Sn3Si4Ge7 (No. 160), ordered R3m structure with 29% unlike-atom pairs; GFN1-xTB (tight binding); volume 25 Å³/atom
wurtsalt ZnZrN2; WC; calculated band gap 2.1 eV
V5MnCo4 (P4/mmm); MACE-MPA-0 (machine-learned potential) (remark: doubtful: it relaxed to a cell whose proportions differ from the given one's by over 8%); energy of formation -0.1 eV/atom
PbMgSe2 (Pmmn); rev-vdW-DF2; reflectance at 589 nm 43.84 %; refractive index at 589 nm 4.383; refractive index at 193 nm 1.497; extinction coefficient at 193 nm 1.629
TaCuB (No. 63), under 8 GPa pressure; DFT-r2SCAN; density of states within about 0.2 eV of the Fermi level 0.335 states/eV per atom
Zn3Hg5Se4Te4 (No. 156), ordered Cm structure with 50% unlike-atom pairs; PET-MAD-S 1.6 (machine-learned potential); lowest optical phonon at the zone centre (negative if imaginary) 13.33 cm⁻¹
La3Si2C2 (I4/mmm); HISS; density of states within about 0.2 eV of the Fermi level 0.535 states/eV per atom
CdZn3Se3Te (No. 44); DFT-HSE06; energy of formation -0.8 eV/atom
BaCa2ZnSi2O8 (P-3m1); DFT-r2SCAN; energy of formation -3.0 eV/atom
CrPtAl (No. 194); LAK (remark: not the ground state); net moment 1.2 μB/atom
cubic double perovskite Ba2LuBiO6; PBEsol+D3(BJ); energy relative to the R-3 structure 8.75 meV/atom
LaRe2B2 (No. 139); PET-OMat-S (machine-learned potential); volume 17 Å³/atom
MnRh2Sb (No. 139); DFT-HSE06; energy of formation -0.7 eV/atom
Zr2Mo2CN3 (Imm2), +0.5% uniaxial strain along [010]; PBEsol+DMFT; largest lasting moment of a d shell in the paramagnet 0.199 μB; largest instantaneous moment of a d shell 1.719 μB; mass enhancement of the quasiparticles 1.177
Rb2LiAsF6 (No. 225); HSE06+BSE; binding energy of the lowest direct exciton 1.562 eV; energy of the lowest bright exciton 4.705 eV; refractive index at 589 nm with excitons 1.684
BaSrCaFeS6 (No. 131); SOGGA; net moment 0.3 μB/atom
HfAuMn (No. 107); DFT-r2SCAN (remark: not the ground state); volume 18 Å³/atom
Zr2TiS3Se3 (No. 146); vdW-DF3-opt2; calculated band gap 0.2 eV
AgRhSi2 (P21/m); DFT-PBEsol; density of states within about 0.2 eV of the Fermi level 0.274 states/eV per atom; shear modulus (Hill average) 28.10 GPa; Young's modulus (Hill average) 78.43 GPa; Poisson's ratio (Hill average) 0.395; longitudinal speed of sound in a polycrystal 4.722 km/s; transverse speed of sound in a polycrystal 1.964 km/s
PtNiAg2Al6 (No. 38); DFT-HSE06; calculated band gap 0.0 eV
CaSn2Bi2 (No. 166), -3% biaxial strain parallel to (10-10), zero out-of-plane strain; DFT-HSE06; density of states within about 0.2 eV of the Fermi level 0.061 states/eV per atom; energy relative to the unstrained cell 17.26 meV/atom; mean in-plane stress, positive in tension -3.088 GPa
Pb2AgCuS2F2 (P-4m2); DFT-r2SCAN; mean electron mass 0.77 m_e
SrHfTeO6 (P312), on the lattice of SrPtTeO6; N12; shear modulus (Hill average) 45.35 GPa; Young's modulus (Hill average) 120.0 GPa; elastic constant C11 236.5 GPa; elastic constant C12 132.1 GPa; elastic constant C13 66.39 GPa
Na2H16SO12 (P-1), +2.25% biaxial strain in the (001) plane; vdW-DF-C09; mean electron mass 0.53 m_e
Ba2BiH (P4/nmm); DFT-HSE06; energy of formation -1.0 eV/atom
HfPdFeGa (No. 119), under +2.4% shear between [001] and [110]; MGGAC; density of states within about 0.4 eV of the Fermi level 0.525 states/eV per atom; largest spin moment on one atom 1.916 μB
SbScO3 (No. 160); MACE-MPA-0 (machine-learned potential); energy of formation -2.6 eV/atom
Na2Ba2UO2S4 (No. 2); DFT-r2SCAN; static permittivity 13
KSrBi (P4/nmm); DFT-r2SCAN; onset of strong absorption (10 per μm) 2.029 eV; reflectance at 589 nm 29.36 %; refractive index at 589 nm 3.267; extinction coefficient at 589 nm 0.543; refractive index at 193 nm 1.089; extinction coefficient at 193 nm 0.968
NO2 (P-1), at 4.5 GPa; r²SCAN+D3(BJ); calculated smallest direct gap 2.449 eV
Fe6AlGaSi4 (P6/mmm); DFT-HSE06 (remark: doubtful); energy of formation -0.1 eV/atom
HfRh (No. 51); HSEsol; density of states within about 0.4 eV of the Fermi level 0.517 states/eV per atom